Simulation summary

Calculations on the etch step *Zn + *OH + HF(g) → *Zn-F + H2O(g) (HF turning OH into H2O) on hydroxylated wurtzite ZnO(0001), with 5.6 bridging OH per nm² (surface area of 1.08 nm² per cell) with RPBE//r2SCAN+rVV10 (remark: not checked against measurements; the polar slab has an unscreened field) yield an E_rxn, isolated reactants to isolated products of -0.45 eV and a most favorable ΔEr among the sites examined, with reactants and products both at infinite separation of -0.58 eV. Calculations on the reaction benzaldehyde → C7H6O* (in which the surface's Si-N bond parts) on a-Si₃N₄ with an areal density of 4.3 per nm² for NH₂ and 4.3 per nm² for NH (A = 1.16 nm² per cell) with optB88-vdW//r2SCAN+rVV10 (remark: not checked against measurements; its edge-sharing tetrahedra may be unusually reactive; one patch of a glass that a learned potential made; the slab has a lower form) yield an E(adsorbed products) − E(separated reactants), with the surface annealed of -1.35 eV. With rev-vdW-DF2, we obtain for the reaction CHNH* → HCN* + H* on Si/Ti-terminated C54-TiSi2(131) (axes a < b < c) (remark: not checked against measurements; the surface itself rearranges) a surface reaction energy ΔE, each adsorbate in its own cell of 0.35 eV. Calculations on the reaction O-H* + HfCp2Me2 → O-Hf(C5H5)Me2* + CpH (HfCp2Me2 = bis(cyclopentadienyl)dimethylhafnium) on non-crystalline Al₂O₃ with 7.2 surface OH groups per square nanometer (A = 1.11 nm² per cell) with optB88-vdW//r2SCAN+rVV10 (remark: not checked against measurements; one patch of a glass that a learned potential made; the slab has a lower form) yield a ΔEr for forming the adsorbed products from the non-interacting reactants of -1.55 eV, a ΔE, separated reactants → separated products of -0.71 eV, a ΔE_rxn (separated reactants → separated products, surface annealed) of -0.89 eV and a desorption energy of the gaseous by-product of 0.85 eV. With optB88-vdW//rev-vdW-DF2, we obtain for the reaction Mo(OH)Cl3* → MoCl3* + OH* on Mo(110) (remark: this method puts whole depositions too far uphill) a surface reaction energy ΔE, each adsorbate in its own cell of 0.41 eV. With rev-vdW-DF2//r2SCAN+rVV10, we obtain for the reaction HexSH → C6H13S* + H* (by C-H scission; HexSH = hexanethiol) on clean W(110) surface (A = 1.13 nm² per cell) (remark: not checked against measurements) an E(adsorbed products) − E(separated reactants), with the surface annealed of -2.47 eV. Calculations on the reaction C2H5* → CH3* + CH2* on N/Ti-terminated TiN(100) with rev-vdW-DF2 (remark: not checked against measurements) yield a surface reaction energy ΔE, each adsorbate in its own cell of 1.28 eV. Calculations on the etch step *RuOF + *F → RuOF2(g) (the Ru is an adatom, and takes F from the terrace) on Ru(0001) + 1.0 F nm⁻² (terrace) (surface area of 1.01 nm² per cell) with rev-vdW-DF2//r2SCAN+rVV10 (remark: not checked against measurements; its electronic state is in doubt) yield a ΔE to the adsorbed final state, prior to desorption of 0.15 eV. Calculations on Al(CH₃)ClF* → AlClF* + CH₃* on Al-terminated Al₃Ta(110) with optB88-vdW//rev-vdW-DF2 (remark: this method puts whole depositions too far uphill) yield a surface reaction energy ΔE, each adsorbate in its own cell of 0.73 eV. With r2SCAN+rVV10, we obtain for the reaction MoCl5 → MoCl4* + Cl* on amorphous WO3 with 4.1 OH per nm² (a model of tungsten's native oxide) (1.46 nm² cell) (remark: not checked against measurements; one patch of a glass that a learned potential made) a ΔEr for forming the adsorbed products from the non-interacting reactants of -1.09 eV. Calculations on the elementary step CH₃NH* + * → CH₂NH* + H* on NbSi₂(10-12) with Si termination with optB88-vdW//rev-vdW-DF2 (remark: not checked against measurements) yield a surface reaction energy ΔE, each adsorbate in its own cell of 0.51 eV. Calculations on the reaction HfCp(NMe2)3 → C11H22HfN3* + H* (by C-H scission; HfCp(NMe2)3 = (cyclopentadienyl)tris(dimethylamido)hafnium) at a full inhibitor layer of butylamine (bound by BuNH2 → C4H10N* + ½ H2; 6.1 per nm²), less one molecule per cell, on bare Cu(111) (1.48 nm² cell) with optB88-vdW//r2SCAN+rVV10 (remark: not checked against measurements; a product has no bond to the surface, and might desorb; a surface atom is drawn up, over an unknown barrier) yield a ΔEr for forming the adsorbed products from the non-interacting reactants of 1.10 eV. With r2SCAN+rVV10//rev-vdW-DF2, we obtain for the reaction cyclo[C(CCH2)CHCHCHCH]* → cyclo[C(C)CHCHCHCH]* + CH2* on Ni-terminated δ-Ni2Si(100) (axes b < a < c) (remark: not checked against measurements) a surface reaction energy ΔE, each adsorbate in its own cell of 0.70 eV. Calculations on the reaction Si-O + HF → Si-F + H-O of one molecule with one Si-O bond in fluorosilicate glass (SiOF) with 7% F (modelled as Si36F8O68) (at one 1.63 Å bond picked for a low transition state, with the attacked Si bonded to 4 O, and the leaving O to 2 Si at an angle of 132° to the bond) with r2SCAN on r2SCAN+rVV10 geometries (remark: the same calculation in r2SCAN+rVV10 missed its lab check on reaction energies; the glass is a bond-switching model) yield a ΔE_rxn (vs. free molecule + empty glass, negative = favourable) of 0.21 eV. Calculations on the etch step *NbCl4 + *Cl → NbCl5(g) (the Nb is an adatom, and takes Cl from the terrace) on Nb(110) + 0.8 Cl nm⁻² (terrace) (surface area of 1.23 nm² per cell) with RPBE//r2SCAN+rVV10 (remark: not checked against measurements) yield an E_rxn to the isolated products of 4.35 eV. Calculations on the reaction Al(N(CH3)2)Cl2* → AlCl2* + N(CH3)2* on Al-terminated θ-CuAl2(001) with RPBE//rev-vdW-DF2 (remark: this method puts whole depositions too far uphill) yield a surface reaction energy ΔE, each adsorbate in its own cell of 0.40 eV.